First-principles data

Calculations on K3Pt2S4 in Cmcm with r2SCAN+rVV10 yield a size of the spin moment per platinum atom with spin-orbit interaction included of 0.18 μ_B and a spin contribution to the total magnetic moment with SOC of 0.93 μB per formula unit. Calculations on Na3NpO6Sr2 in C2/m with r²SCAN yield a size of the spin moment per neptunium atom with spin-orbit interaction included of 1.69 μ_B and a spin contribution to the total magnetic moment with SOC of 1.88 μB per formula unit. With r2SCAN+U, we obtain for NiMn3Cm4O12 in P-1 a size of the spin moment per nickel atom with spin-orbit interaction included of 1.65 μ_B, a Cm spin moment magnitude (with SOC) of 6.20 μ_B and a spin contribution to the total magnetic moment with SOC of 14.34 μB per formula unit. With r²SCAN, we obtain for Fe4NbPt in F-43m a size of the spin moment per niobium atom with spin-orbit interaction included of 0.81 μ_B, a size of the spin moment per iron atom with spin-orbit interaction included of 2.60 μ_B, a size of the spin moment per platinum atom with spin-orbit interaction included of 0.26 μ_B and a spin contribution to the total magnetic moment with SOC of 9.20 μB per formula unit. With r2SCAN+U, we obtain for Br8Na2SrU in P2/m a size of the spin moment per uranium atom with spin-orbit interaction included of 1.84 μ_B and a spin contribution to the total magnetic moment with SOC of 1.90 μB per formula unit. Calculations on Cl6Hg2NaU in Fm-3m with r2SCAN+U yield a size of the spin moment per uranium atom with spin-orbit interaction included of 1.04 μ_B and a spin contribution to the total magnetic moment with SOC of 0.93 μB per formula unit. Calculations on TlMnTc2O8 in C2/m with r²SCAN yield a size of the spin moment per manganese atom with spin-orbit interaction included of 3.84 μ_B and a spin contribution to the total magnetic moment with SOC of 4.00 μB per formula unit. Calculations on O12PdPu3Rb2 in C2/m with r²SCAN yield a size of the spin moment per palladium atom with spin-orbit interaction included of 0.33 μ_B and a spin contribution to the total magnetic moment with SOC of 3.78 μB per formula unit. Calculations on AcCs2O6Pu in Fm-3m with r²SCAN yield a size of the spin moment per plutonium atom with spin-orbit interaction included of 1.11 μ_B. With r²SCAN, we obtain for Cs2PbCuF6 in Fm-3m a size of the spin moment per copper atom with spin-orbit interaction included of 0.76 μ_B. Calculations on Fr2Se2TeV in C2/m with r2SCAN+rVV10 yield a size of the spin moment per vanadium atom with spin-orbit interaction included of 0.51 μ_B. Calculations on N4UY3 in I4/mmm with r²SCAN yield a size of the spin moment per uranium atom with spin-orbit interaction included of 1.30 μ_B and a spin contribution to the total magnetic moment with SOC of 1.77 μB per formula unit. With r²SCAN, we obtain for AuFe2O in Ima2 a size of the spin moment per iron atom with spin-orbit interaction included of 3.15 μ_B, a size of the spin moment per oxygen atom with spin-orbit interaction included of 0.21 μ_B and a spin contribution to the total magnetic moment with SOC of 6.93 μB per formula unit. Calculations on Li3AmBr6 in C2 with r2SCAN+rVV10 yield a size of the spin moment per americium atom with spin-orbit interaction included of 5.65 μ_B and a spin contribution to the total magnetic moment with SOC of 5.84 μB per formula unit. Calculations on Li2USn3Se6 in C2/m with r2SCAN+rVV10 yield a size of the spin moment per uranium atom with spin-orbit interaction included of 1.88 μ_B. With r2SCAN+rVV10, we obtain for CsIrS3U in Cmcm a size of the spin moment per uranium atom with spin-orbit interaction included of 1.19 μ_B and a size of the spin moment per iridium atom with spin-orbit interaction included of 0.18 μ_B. With r²SCAN, we obtain for Ni3PdPt in C2/m a size of the spin moment per nickel atom with spin-orbit interaction included of 0.91 μ_B, a size of the spin moment per palladium atom with spin-orbit interaction included of 0.23 μ_B, a size of the spin moment per platinum atom with spin-orbit interaction included of 0.32 μ_B and a spin contribution to the total magnetic moment with SOC of 3.04 μB per formula unit. Calculations on F5PbW in C2/c with r2SCAN+U yield a size of the spin moment per tungsten atom with spin-orbit interaction included of 1.45 μ_B. Calculations on Mn2Pd3Pt in Cmmm with r²SCAN yield a size of the spin moment per manganese atom with spin-orbit interaction included of 4.13 μ_B. Calculations on Fe2IrNi9 in P4/mmm with r²SCAN yield a size of the spin moment per iron atom with spin-orbit interaction included of 3.18 μ_B, a size of the spin moment per nickel atom with spin-orbit interaction included of 0.82 μ_B, a size of the spin moment per iridium atom with spin-orbit interaction included of 0.75 μ_B and a spin contribution to the total magnetic moment with SOC of 13.73 μB per formula unit. With r2SCAN+U+rVV10, we obtain for I6MgMn2 in C2/m a size of the spin moment per manganese atom with spin-orbit interaction included of 4.63 μ_B. With r2SCAN+rVV10, we obtain for Br8Ca2NaPu in P2/m a size of the spin moment per plutonium atom with spin-orbit interaction included of 4.63 μ_B and a spin contribution to the total magnetic moment with SOC of 4.85 μB per formula unit. Calculations on Au8Fe in I4/mmm with r²SCAN yield a size of the spin moment per iron atom with spin-orbit interaction included of 3.29 μ_B. With r²SCAN, we obtain for Cu9EuSn4 in I4/mcm a size of the spin moment per europium atom with spin-orbit interaction included of 6.84 μ_B and a spin contribution to the total magnetic moment with SOC of 6.93 μB per formula unit. Calculations on Sr3Co4Sn4 in I-43m with r²SCAN yield a size of the spin moment per cobalt atom with spin-orbit interaction included of 1.67 μ_B and a spin contribution to the total magnetic moment with SOC of 3.17 μB per formula unit. Calculations on IrO3Tl in R-3 with r2SCAN+rVV10 yield a size of the spin moment per iridium atom with spin-orbit interaction included of 0.00 μ_B. With r2SCAN+U, we obtain for F6KW in Immm a size of the spin moment per tungsten atom with spin-orbit interaction included of 0.43 μ_B and a spin contribution to the total magnetic moment with SOC of 0.96 μB per formula unit. Calculations on Br6CaU in C2/c with r2SCAN+rVV10 yield a size of the spin moment per uranium atom with spin-orbit interaction included of 1.82 μ_B and a spin contribution to the total magnetic moment with SOC of 1.90 μB per formula unit. With r2SCAN+U, we obtain for AcNa2O6Pu in P21/c a size of the spin moment per plutonium atom with spin-orbit interaction included of 1.15 μ_B. With r²SCAN, we obtain for TaCo3 in R-3m a size of the spin moment per tantalum atom with spin-orbit interaction included of 0.27 μ_B and a spin contribution to the total magnetic moment with SOC of 1.90 μB per formula unit. With r2SCAN+U, we obtain for CuFeCm2O6 in P21/c a size of the spin moment per copper atom with spin-orbit interaction included of 0.89 μ_B, a size of the spin moment per iron atom with spin-orbit interaction included of 3.79 μ_B, a Cm spin moment magnitude (with SOC) of 6.19 μ_B and a spin contribution to the total magnetic moment with SOC of 3.00 μB per formula unit. Calculations on InNpBr4 in C2/c with r2SCAN+rVV10 yield a size of the spin moment per neptunium atom with spin-orbit interaction included of 3.60 μ_B and a spin contribution to the total magnetic moment with SOC of 3.88 μB per formula unit.